DFT results

Crystal, Symmetry, Theory, Result
C14H17N3O4S, "P-1, No. 2", r2SCAN+rVV10, mean Bader charge (C) 0.36 e; mean Bader charge (H) 0.17 e; mean Bader charge (O) -1.18 e; mean Bader charge (N) -0.99 e; mean Bader charge (S) -0.17 e
MgScNb2N4, P2/m, DFT (r2SCAN), mean Bader charge (Mg) 1.73 e; mean Bader charge (Sc) 1.82 e; mean Bader charge (Nb) 2.00 e; mean Bader charge (N) -1.89 e
CmSI, "R-3m, No. 166", r2SCAN+rVV10, mean Bader charge (Cm) 1.84 e; mean Bader charge (S) -1.21 e; mean Bader charge (I) -0.63 e
Rb3AgCd2F9, P-3m1, DFT (r2SCAN), mean Bader charge (Rb) 0.91 e; mean Bader charge (Ag) 1.22 e; mean Bader charge (Cd) 1.50 e; mean Bader charge (F) -0.77 e
intermetallic Ti2TaAl3, "Cmmm, No. 65", DFT (r2SCAN), mean Bader charge (Ti) 0.91 e; mean Bader charge (Ta) -0.72 e; mean Bader charge (Al) -0.37 e
Sc6As2Te3Se, "C2/m, No. 12", DFT (r2SCAN), mean Bader charge (Sc) 1.59 e; mean Bader charge (As) -1.95 e; mean Bader charge (Te) -1.35 e; mean Bader charge (Se) -1.59 e
Sr4AsCl5, "C2/m, No. 12", r2SCAN+rVV10, mean Bader charge (Sr) 1.55 e; mean Bader charge (As) -2.00 e; mean Bader charge (Cl) -0.84 e
intermetallic Fe2Pd9In, "P4/mmm, No. 123", DFT (r2SCAN), mean Bader charge (Fe) 0.85 e; mean Bader charge (Pd) -0.28 e; mean Bader charge (In) 0.83 e
intermetallic MnCo6Al5, "Cmmm, No. 65", DFT (r2SCAN), mean Bader charge (Mn) 0.48 e; mean Bader charge (Co) -1.74 e; mean Bader charge (Al) 1.99 e
lanthanum magnesium gold germanide La2MgAu3Ge4, "P-4m2, No. 115", DFT (r2SCAN), mean Bader charge (La) 1.61 e; mean Bader charge (Mg) 1.56 e; mean Bader charge (Au) -1.06 e; mean Bader charge (Ge) -0.40 e
barium zinc antimonide Ba2ZnSb2, "Cmc21, No. 36", r2SCAN+rVV10, mean Bader charge (Ba) 1.28 e; mean Bader charge (Zn) 0.19 e; mean Bader charge (Sb) -1.37 e
lintisite (Na3LiTi2Si4O14·2H2O), -, DFT (r2SCAN), mean Bader charge (Na) 0.89 e; mean Bader charge (Li) 0.90 e; mean Bader charge (Ti) 2.37 e; mean Bader charge (H) 0.61 e; mean Bader charge (Si) 3.33 e; mean Bader charge (O) -1.50 e